Sn4PSe3 in I4/mmm, (100) surface, 14.5 Å film / HSE06 / calculated energy gap 0.00 eV
Ir4PtAl5 in P4/mmm / PET-OMAD-S (machine-learned potential) (remark: doubtful: it relaxed to a cell whose proportions differ from the given one's by over 8%) / G_H 86.35 GPa / Hill-averaged Young's modulus 229.0 GPa / elastic stiffness coefficient c11 286.4 GPa / elastic stiffness coefficient c12 182.2 GPa / elastic stiffness coefficient c13 186.8 GPa / elastic stiffness coefficient c33 292.3 GPa